Simulation summary

crystal; system; theory; remark; thermochemical onset at 0 K [eV]
the gas-phase ion-pair formation e⁻ + Ni(allyl)2 → Ni(allyl)⁺ + allyl⁻ + e⁻; -; CCSD(T)//ωB97X-D3(BJ); "not checked against measurements; some of this molecule's thresholds have a large triples correction"; 9.79
the gas-phase dissociative electron attachment e⁻ + LaCl2(OtBu) → LaCl(OtBu) + Cl⁻; -; PBE0-D3(BJ)//ωB97X-D3(BJ); not checked against measurements; 1.69
gas-phase DEA channel LaCl₃(CO) + e⁻ → LaCl₃⁻ + CO; -; ωB97M-V//ωB97X-D3(BJ); not checked against measurements; -0.89
gas-phase dissociative electron attachment e⁻ + SiH(NMe2)3 → SiH(NMe2)2 + NMe2⁻; -; CCSD(T)//ωB97X-D3(BJ); not checked against measurements; 3.68
the gas-phase ion-pair formation e⁻ + Mn(CF3)(CO)4 → Mn(CF3)(CO)3⁻ + CO⁺ + e⁻; -; r²SCAN-D4//ωB97X-D3(BJ); "not checked against measurements; the double hybrid and the other functionals disagree"; 13.06
the gas-phase ion-pair formation e⁻ + HfBr(NMe2)3 → HfBr(NMe2)2⁻ + NMe2⁺ (rearranged) + e⁻; -; ωB97M-V//ωB97X-D3(BJ); not checked against measurements; 9.51
the gas-phase dissociative electron attachment e⁻ + AsMe2Ph → AsMePh⁻ + CH3; -; CCSD(T)//ωB97X-D3(BJ); not checked against measurements; 1.40
the gas-phase dissociative electron attachment e⁻ + Sc(NH2)(OEt)2 → Sc(OEt)2⁻ + NH2; -; ωB97M-V//ωB97X-D3(BJ); not checked against measurements; 3.59
gas-phase ion-pair formation e⁻ + Ni(MeCp)(OH) → Ni(OH)⁺ + MeCp⁻ + e⁻; -; CCSD(T)//ωB97X-D3(BJ); not checked against measurements; 10.59
gas-phase ion-pair formation e⁻ + CoCp(CO)(SMe2) → CoCp(CO)⁻ + Me2S⁺ + e⁻; -; ωB97M-V//ωB97X-D3(BJ); "not checked against measurements; the double hybrid and the other functionals disagree; a ground state's spin is unsure; spin-contaminated"; 8.33
gas-phase dissociative electron attachment e⁻ + CoEt(CO)4 → Co(CO)4 + C2H5⁻; -; B2GP-PLYP-D3(BJ)//ωB97X-D3(BJ); "not checked against measurements; the double hybrid and the other functionals disagree; spin-contaminated"; 3.22
gas-phase dissociative electron attachment e⁻ + WCl5(NCMe) → WCl4(NCMe)⁻ (rearranged) + Cl; NCMe: acetonitrile; B2GP-PLYP-D3(BJ)//ωB97X-D3(BJ); not checked against measurements; 0.43
reaction WOCl₄(py)(g) + e⁻ → WOCl₃(py)(g) + Cl⁻(g); py: pyridine; B2GP-PLYP-D3(BJ)//ωB97X-D3(BJ); not checked against measurements; -0.93
the gas-phase dissociative ionization e⁻ + ScCp2(SH) → ScCp2 + SH⁺ + 2 e⁻; -; B2GP-PLYP-D3(BJ)//ωB97X-D3(BJ); not checked against measurements; 14.30
the gas-phase dissociative ionization e⁻ + SnMe3(NHMe) → SnMe3⁺ + NHMe + 2 e⁻; -; CCSD(T)//ωB97X-D3(BJ); not checked against measurements; 9.41
Cl⁺ fragment ion production via e⁻ + LaCl₃(CO) → LaCl₂(CO) + Cl⁺ + 2e⁻ in the gas phase; -; ωB97M-V//ωB97X-D3(BJ); not checked against measurements; 17.98
gas-phase dissociative ionization e⁻ + V(NHMe)4 → V(NHMe)3 + NHMe⁺ (rearranged) + 2 e⁻; -; PBE0-D3(BJ)//ωB97X-D3(BJ); not checked against measurements; 9.16
the gas-phase dissociative ionization e⁻ + NiH(iPr-amd) → NiH⁺ + iPr-amd + 2 e⁻; iPr-amd: N,N'-diisopropylacetamidinato; B2GP-PLYP-D3(BJ)//ωB97X-D3(BJ); not checked against measurements; 11.70
gas-phase dissociative electron attachment e⁻ + NbF4(NHMe) → NbF3(NHMe) + F⁻; -; CCSD(T)//ωB97X-D3(BJ); not checked against measurements; 2.11
the gas-phase dissociative ionization e⁻ + BMe2(CH2SiMe3) → BMe2 + CH2SiMe3⁺ (rearranged) + 2 e⁻; -; ωB97M-V//ωB97X-D3(BJ); not checked against measurements; 10.91